Simulation summary

monoclinic In$_{2}$Se$_{3}$ [#9] / r2SCAN+rVV10 / density: 5.33 g/cm³ / energy above competing phases: 9 meV/atom / cohesive energy: 3.34 eV/atom; vs observed: In2Se3 (P63/mmc): density = 5.67 g/cm³; In2Se3 (phase not stated): cohesive energy = 3.05 eV per atom (heats of formation)